Simulation summary

Q: What does transition-state theory on RPBE//r2SCAN+rVV10 give for the reaction SbH* → Sb* + H* (decomposition of an adsorbed fragment; the group's H moves to a surface Ge atom that is bonded to its site) bridging neighbouring atoms of two dimers in one row (Si and Si) on otherwise clean Si0.5Ge0.5(001)-2×1, strained to the lattice of Si (−2.0%) (2.36 nm² cell) (remark: r2SCAN+rVV10 missed its lab check on barriers; one random arrangement of the alloy; the reference surface relaxed to a lower form)?
A: The log k (base 10, s⁻¹), 400 °C is 8.2, the log k (base 10, s⁻¹), 600 °C is 9.2, the log k (base 10, s⁻¹), 800 °C is 9.9 and the log k (base 10, s⁻¹), 1000 °C is 10.3.

Q: What does transition-state theory on r2SCAN+rVV10 give for the reaction O-H* + O-InEt2* → (O)2InEt* + C2H6 (later ligand exchange; following O-H* + InEt3 → O-InEt2* + C2H6; the grafted In is bonded to one O and one OH of the surface) on amorphous SiO2 with 4.1 OH per nm² (1.45 nm² cell) (remark: this method missed its lab check on barriers; one patch of a glass that a learned potential made)?
A: The log10 of the first-order rate constant for barrier crossing in 1/s at 100 °C is -2.6, the log10 of the first-order rate constant for barrier crossing in 1/s at 200 °C is 0.8, the log10 of the first-order rate constant for barrier crossing in 1/s at 300 °C is 2.9 and the log10 of the first-order rate constant for barrier crossing in 1/s at 400 °C is 4.5.

Task: estimate the transition-state theory on rev-vdW-DF2//r2SCAN+rVV10 result for the ligand transfer F* + SiCl2(CH3)2 → Cl* + SiFCl(CH3)2, which hands Cl to the added Ga atom (originally bonded to 6 F) on GaF3(01-12) carrying one additional GaF3 formula unit (cell area 2.01 nm²) (remark: r2SCAN+rVV10 missed its lab check on barriers; a bond has opened before the start, over an unknown barrier; a higher saddle may lie on the way; the barrier may be largely the molecule's release from another site).
Answer: log10 of the rate coefficient in s⁻¹ for crossing the activation barrier from the adsorbed state, 150 °C -0.5, log10 of the rate coefficient in s⁻¹ for crossing the activation barrier from the adsorbed state, 250 °C 2.0 and log10 of the rate coefficient in s⁻¹ for crossing the activation barrier from the adsorbed state, 350 °C 3.7

Task: estimate the transition-state theory on r2SCAN+rVV10 result for the reaction N-H* + As(NMe2)3 → N-As(NMe2)2* + HNMe2 (first ligand exchange) on (0001)-oriented beta-Si3N4 with surface concentrations of 6.0 NH2/nm2 and 6.0 NH/nm2 (simulation cell of area 1.50 nm²) (remark: this method missed its lab check on barriers).
Answer: log10(kf/s⁻¹) at 100 °C starting from the adsorbed pre-reaction complex -4.5, log10(kf/s⁻¹) at 200 °C starting from the adsorbed pre-reaction complex -0.9, log10(kf/s⁻¹) at 300 °C starting from the adsorbed pre-reaction complex 1.4 and log10(kf/s⁻¹) at 400 °C starting from the adsorbed pre-reaction complex 3.0

Task: estimate the transition-state theory on r2SCAN+rVV10 result for the etch step *NH + HCl(g) → Cl (on 2 W) + *NH-H (HCl splitting its H-Cl bond; once the site has reacted with 1 HCl) on bare tetragonal W2N(001), of the β-Mo2N type (cell area 1.46 nm²) (remark: not checked against measurements; a barrierless path may exist; a higher saddle may lie on the way; a lower path may exist; its electronic state is in doubt; the reference surface relaxed to a lower form; the saddle covers only a later part of the step; the surface is metastable, as it has a lower form).
Answer: common logarithm of k in s⁻¹ from the starting state of the path, 25 °C -13.6, common logarithm of k in s⁻¹ from the starting state of the path, 250 °C -2.1 and common logarithm of k in s⁻¹ from the starting state of the path, 600 °C 4.0

Q: What does transition-state theory on r2SCAN+rVV10 give for the ligand transfer F* + AlCl(CH3)2 → Cl* + AlF(CH3)2, which hands Cl to the added Zr atom (originally bonded to 6 F) on β-ZrF4(100) with one extra ZrF4 unit (cell area 1.54 nm²) (remark: this method missed its lab check on barriers; a higher saddle may lie on the way; a lower path may exist; the products lie above the transition state; the saddle may be that of another motion)?
A: The log10 of the rate coefficient in s⁻¹ for crossing the activation barrier from the adsorbed state, 150 °C is 7.9, the log10 of the rate coefficient in s⁻¹ for crossing the activation barrier from the adsorbed state, 250 °C is 8.9 and the log10 of the rate coefficient in s⁻¹ for crossing the activation barrier from the adsorbed state, 350 °C is 9.5.

Task: estimate the transition-state theory on HSE06-D3(BJ)//r2SCAN+rVV10 result for the reaction C2H2(g) → C2H2* (addition to dangling bonds; one C atom bonds to each site) at two neighbouring rebonded atoms at a step's foot (bare Si and bare Si) on clean Si(001)-(2×1) surface with rebonded SB step edges (surface supercell of 4.73 nm²) (remark: r2SCAN+rVV10 missed its lab check on barriers; a barrierless path may exist; a higher saddle may lie on the way; a lower path may exist; a structure isn't fully relaxed; the saddle may be that of another motion; the steps were kept buckled, though a level form with spins is lower in some methods; the surface has already gained unpaired spins).
Answer: lg(k/s⁻¹), adsorbed state → TS, at 400 °C -2.2, lg(k/s⁻¹), adsorbed state → TS, at 600 °C 1.7, lg(k/s⁻¹), adsorbed state → TS, at 800 °C 4.2 and lg(k/s⁻¹), adsorbed state → TS, at 1000 °C 5.9

Task: estimate the transition-state theory on r2SCAN+rVV10 result for the ligand transfer F* + Si(CH3)4 → CH3* + SiF(CH3)3, which hands CH3 to a top Sc atom (originally bonded to 6 F) on ScF3(100) at its sixfold site (1.62 nm² cell) (remark: this method missed its lab check on barriers; the products lie above the transition state).
Answer: log10 of the rate coefficient in s⁻¹ for crossing the activation barrier from the adsorbed state, 150 °C -9.6, log10 of the rate coefficient in s⁻¹ for crossing the activation barrier from the adsorbed state, 250 °C -5.4 and log10 of the rate coefficient in s⁻¹ for crossing the activation barrier from the adsorbed state, 350 °C -2.6